When wurtzite ZnTe in P63mc (uniaxial strain ∥ [0001]: +2.4%) is calculated with PBEsol, the mean lateral strain ε_lat is -0.506 %.
We ran PBEsol on rhombohedral Al4C3 in R-3m (+0.8% uniaxial strain along [0001]) and found that its mean lateral strain ε_lat is -0.095 %.
When Li3As in P63/mmc (uniaxial strain ∥ [0001]: +3%) is calculated with PBEsol, the mean lateral strain ε_lat is -0.101 %.
When low quartz (SiO2) (uniaxial strain ∥ [0001]: +1.2%) is calculated with PBEsol, the mean lateral strain ε_lat is -0.074 %.